Sc₂InYN₄ [No. 123] | PBEsol | elastic constant C33 350.7 GPa | elastic constant C44 126.6 GPa
Al₄Sb₃Bi [No. 115], in the Ga₄Sb₃Bi lattice | PBE | elastic constant C33 70.59 GPa | elastic constant C44 34.52 GPa | Hill-averaged Poisson ratio 0.257 | longitudinal wave velocity of the polycrystalline aggregate 4.271 km s⁻¹ | isotropic aggregate V_S 2.441 km s⁻¹ | elastic Debye temperature θ_D 257.4 K
magnesium titanate [No. 148], in the MgSiO₃ lattice | PBEsol | elastic constant C33 410.7 GPa | elastic constant C44 121.3 GPa
AgCuI2 [P3m1] | PBEsol | elastic constant C33 69.30 GPa | elastic constant C44 8.15 GPa
niobium tin carbide MAX phase [No. 194] | r2SCAN | elastic constant C33 272.4 GPa | elastic constant C44 107.1 GPa
AgCuSc₂S₄ [No. 82] | PBEsol | elastic constant C33 92.91 GPa | elastic constant C44 9.66 GPa | Hill-averaged Poisson ratio 0.437 | longitudinal wave velocity of the polycrystalline aggregate 4.746 km s⁻¹ | isotropic aggregate V_S 1.588 km s⁻¹ | elastic Debye temperature θ_D 193.1 K
HfO2 [P42/nmc] | vdW-DF-cx | elastic constant C33 367.6 GPa | elastic constant C44 47.78 GPa | Hill-averaged Poisson ratio 0.318; vs experimental value: HfO2 (phase not stated): Poisson's ratio = 0.2
Ge₃Sn [No. 115] | vdW-DF | elastic constant C33 73.59 GPa | elastic constant C44 36.27 GPa | Hill-averaged Poisson ratio 0.217 | Vickers hardness (empirical model) 4.443 GPa | longitudinal wave velocity of the polycrystalline aggregate 4.124 km s⁻¹ | isotropic aggregate V_S 2.478 km s⁻¹
MoSiAs [P4/nmm] | PBE | elastic constant C33 265.9 GPa | elastic constant C44 87.24 GPa | Hill-averaged Poisson ratio 0.274 | longitudinal wave velocity of the polycrystalline aggregate 6.200 km s⁻¹ | isotropic aggregate V_S 3.458 km s⁻¹ | elastic Debye temperature θ_D 459.1 K
K₂Na₃Br₅ [No. 139] | PBEsol | elastic constant C33 41.85 GPa | elastic constant C44 6.68 GPa | Hill-averaged Poisson ratio 0.271 | longitudinal wave velocity of the polycrystalline aggregate 3.194 km s⁻¹ | isotropic aggregate V_S 1.791 km s⁻¹ | elastic Debye temperature θ_D 191.0 K
wurtzite indium phosphide | PBE | elastic constant C33 119.4 GPa | elastic constant C44 25.78 GPa | Hill-averaged Poisson ratio 0.278 | Vickers hardness (empirical model) 4.672 GPa | longitudinal wave velocity of the polycrystalline aggregate 4.689 km s⁻¹ | isotropic aggregate V_S 2.599 km s⁻¹; vs experimental value: InP (F-43m): Poisson's ratio = 0.36, Vickers hardness = 530 kgf/mm² (single crystal), longitudinal speed of sound = 5.13 km/s, transverse speed of sound = 3.1 km/s
zinc oxide | PBEsol | elastic constant C33 216.8 GPa | elastic constant C44 36.00 GPa; vs experimental value: C33 = 210.6 GPa (single crystal), C44 = 42.5 GPa (hexagonal, single crystal, 293 K)